First-principles data

[PBEsol] SrMgNI (P63mc): C13 = 25.08 GPa, C33 = 104.8 GPa, C44 = 17.89 GPa, VRH Poisson's ratio = 0.297, polycrystalline longitudinal elastic wave velocity v_l = 4.319 km/s, polycrystalline transverse sound velocity = 2.322 km/s
[r2SCAN] Ag3AuSe2 (R32), uniaxially strained by +1% along [11-20]: lowest Γ-point phonon frequency excluding acoustic modes (imaginary reported as negative) = 51.31 1/cm
[r2SCAN] HfTiCSb (P6_3mc): density = 9.260 g/cm^3, average nearest-neighbor distance ⟨d_NN⟩ = 2.387 angstrom, a-axis length = 3.337 angstrom, unit-cell parameter c = 13.40 angstrom, average distance from the Ti site to its 3 nearest neighbors = 2.205 angstrom
[MACE-MPA-0 (machine-learned potential)] Ti6Cd2Cu (Fmmm) (remark: doubtful: the cell and its end members may not have kept one structure): energy relative to the composition-weighted average of Ti2Cd and Ti2Cu in their I4/mmm forms = 38.90 meV atom⁻¹
[HSE06] B2AlP2As (I-4m2): calculated direct gap E_g,dir = 1.484 eV
[r2SCAN] TaWIr10 (C2/m): volume per atom = 14.5 Å^3/atom
[PBEsol] TiSi2-type titanium digermanide, uniaxially strained by -1.5% along [001]: near-Fermi-level density of states (DOS, window half-width ≈ 0.2 eV) = 0.342 states/eV per atom, ΔE vs. the undeformed cell = 3.089 meV atom⁻¹, uniaxial stress (+ tensile, − compressive) = -4.619 GPa
[optB88-vdW] SrIn2H2 (P-3m1): near-Fermi-level density of states (DOS, window half-width ≈ 0.2 eV) = 0.059 states/eV per atom
[r2SCAN] HfNi6Al (P4/mmm), lattice parameters set to HfNi6Sn values: ρ(300 K) = 23.9 μΩ cm
[HSE06] Hg4SSe3 (Pm): volume per atom = 28.7 Å^3/atom
[PBEsol] BaCuAgO2 (C2/c): directional harmonic mean hole mass ⟨1/m_h*⟩⁻¹ = 0.754 m0, arithmetic mean of the Voigt and Reuss shear moduli = 21.41 GPa, E_VRH = 58.35 GPa, highest phonon frequency at q = 0 for the cell used in the calculation = 615.4 1/cm, energy relative to the composition-weighted average of BaCu2O2 and BaAg2O2 in their I41/amd forms = -9.936 meV atom⁻¹, VRH Poisson's ratio = 0.363
[r2SCAN] L12 ZrIr3 (Pm-3m): near-Fermi-level density of states (DOS, window half-width ≈ 0.2 eV) = 0.654 states/eV per atom, average Fermi velocity = 5.286 10⁵ m/s